Computed values

We ran r2SCAN on InB5P3As3 (Cm, monoclinic) (+3% shear strain between [100] and [010]) and found that its ⟨d_NN⟩ is 2.043 Å, its minimum first-shell distance around As is 2.010 Å and its maximum distance from As to its first-shell neighbors is 2.498 Å. When SnGe3Si10 (R3m, rhombohedral) (+2% biaxial strain in the (0001) plane, other dimensions held) is calculated with r2SCAN, the ⟨d_NN⟩ is 2.406 Å, the minimum first-shell distance around Ge is 2.397 Å and the maximum distance from Ge to its first-shell neighbors is 2.550 Å. We ran r2SCAN on La2LuNiAl3Ge2 (Amm2) (+3% uniaxial strain along [010], other dimensions held) and found that its ⟨d_NN⟩ is 2.738 Å, its minimum first-shell distance around Ni is 2.614 Å and its maximum distance from Ni to its first-shell neighbors is 3.039 Å. We ran PBEsol on Mn2RuZnC (P4/mmm, tetragonal) (on the lattice of Mn2CoZnC) and found that its ⟨d_NN⟩ is 2.032 Å and its mean bond length between the Ru site and its 2 nearest neighbours is 1.853 Å. We ran r2SCAN+rVV10 on NbHf2Se2Te4 (P3m1, trigonal) (on the lattice of NbMo2Se2Te4) and found that its ⟨d_NN⟩ is 2.757 Å and its mean bond length between the Hf site and its 6 nearest neighbours is 2.833 Å. We ran HSE06 on LuZnPO (R-3m, rhombohedral) (+2.4% uniaxial strain along [0001], other dimensions held) and found that its ⟨d_NN⟩ is 2.297 Å, its minimum first-shell distance around O is 2.235 Å and its maximum distance from O to its first-shell neighbors is 2.288 Å. When La3TiO4Cl5 (Pnma, orthorhombic) (-3% biaxial strain in the (100) plane, other dimensions held) is calculated with HSE06, the ⟨d_NN⟩ is 2.381 Å, the minimum first-shell distance around La is 2.220 Å and the maximum distance from La to its first-shell neighbors is 2.262 Å. When MgHf4N5 (Immm, orthorhombic) (on the lattice of MgTi4N5) is calculated with r2SCAN, the ⟨d_NN⟩ is 2.099 Å and the mean bond length between the Hf site and its 6 nearest neighbours is 2.127 Å.